First-principles data

Within HSE06 hybrid DFT, Br4CuGa (#12) is found to have a computed VBM–CBM gap of 1.66 eV.
Au4BeO6 (#166) was studied in GGA-PBE, where its harmonic average of the effective mass of holes over crystal directions equals 1.286 m₀.
Ga3PAs2 (Imm2) was studied in TPSS, where its formation energy equals -0.36 eV per atom.
NbO6SbSr2 (#123) was studied in DFT-LDA, where its electronic DOS in a window of about ±0.2 eV centered on the Fermi energy equals 0.189 states/eV per atom.
Within r2SCAN meta-GGA, AgAsO3 (R3m) (remark: doubtful) is found to have a computed smallest valence-to-conduction band gap at the same k-point of 0.955 eV.
Within GGA-PBE, BiLi2NbO6 (#148) (+2.25% (0001) biaxial strain, out-of-plane dimension fixed) is found to have an ε(0) of 57.6.
ordered TaW0.5Mo0.5Si4 (#35) was studied in GGA-PBE, where its unit cell dimension a equals 4.612 Å, its cell length b equals 8.025 Å, its lattice constant c equals 9.203 Å, its density equals 8.446 g cm⁻³, its average nearest-neighbor distance equals 2.645 Å and its min. Si–1NN distance equals 2.626 Å.
Within GGA-PBEsol, ordered Hf0.5Zr0.5O2 (#115) (-1.2% isotropic strain within the (001) plane) is found to have an ε(0) of 41.2. Measurements on Hf0.5Zr0.5O2 (alloy, Pca21) find a static permittivity of 36 (10 nm film, 1 kHz, zero bias, oxygen-rich (10 s ozone dose), ferroelectric, small-signal capacitance).
Within PBE+D3(BJ), SnTe2 (tin ditelluride) (#164) is found to have a volume per atom of 30.1 Å³/atom.
MoN2V (#194) was studied in LAK, where its electronic DOS in a window of about ±0.2 eV centered on the Fermi energy equals 0.270 states/eV per atom.
Within r2SCAN meta-GGA, Au2IrPt (#187) is found to have an electronic DOS in a window of about ±0.2 eV centered on the Fermi energy of 1.150 states/eV per atom and an average Fermi velocity of 3.348 10⁵ m/s.
TaNb5P6 (P-6) was studied in DFT-LDA (remark: doubtful), where its electronic DOS in a window of about ±0.4 eV centered on the Fermi energy equals 0.427 states/eV per atom.
PtS2 (platinum disulfide) (#164) (-1% axial strain in the [11-20] direction) was studied in PBE+D3(BJ) (remark: doubtful: the gap is so narrow that the bands may be crossed or inverted), where its computed VBM–CBM gap equals 0.03 eV. Experiment gives unstrained PtS2 (P-3m1) a band gap of 0.95 eV.
Within GGA-PBEsol, Ta3V3B8 (Cm) (-2.4% biaxial strain in the (001) plane) is found to have a volume per atom of 9.0 Å³/atom.
CoMnNi2 (#47) (-0.8% axial strain in the [100] direction) was studied in PET-OMat-S (machine-learned potential), where its energy difference ΔE with respect to the unstrained lattice equals 0.368 meV per atom and its σ (uniaxial, tension positive) equals -1.321 GPa.
A 2D sheet of AsScSe2Te (keeping the ScSbSe2Te lattice) was studied in HSEsol (remark: doubtful), where its computed VBM–CBM gap equals 0.59 eV.